[DFT (PBE)] BiScO3 (Cc) (remark: doubtful: it includes the strain energy of another functional's geometry): formation energy = -2.33 eV/atom
[DFT (PBE)] Pt4C (Pm-3m): formation energy = 0.45 eV/atom